Computed values

According to DFT-PBEsol, beta-triniobium octabromide has a formation enthalpy of -1.0 eV atom⁻¹.
According to HSEsol, jalpaite (Ag3CuS2) has a theoretical energy gap of 0.9 eV. Experiment gives it a band gap of 1.05 eV (jalpaite, 298 K, direct).